Simulation summary

We ran HSE06 on substitutional tungsten in diamond cubic Si (ground-state configuration in each charge state) and found that its E_f(strained) − E_f(unstrained) for q = -1 at E_F = E_VBM, hydrostatic ΔV/V_0 = -1.5% is 45 meV, its E_f(strained) − E_f(unstrained) for q = -1 at E_F = E_VBM, hydrostatic ΔV/V_0 = +1.5% is -45 meV, its ΔE_form (-1% strain, uniaxial stress ∥ [110], q = -1, E_F at VBM, most stable orientation) is -73 meV and its ΔE_form (+1% strain, uniaxial stress ∥ [110], q = -1, E_F at VBM, most stable orientation) is -70 meV.